Calculated properties

* the intermediate in the aqueous oxidation of the Ge-Ge bond of GeH(OH)2-GeH3 (a cluster model of germanium) by H2O2 with HCl, 3 further explicit waters, etchant at 1 mol/L, its parts already together, multistep oxidation; at this point: adduct: B3LYP-D4/C-PCM interatomic distance r(Ge-Ge) for the bond to the departing group 2.441 Å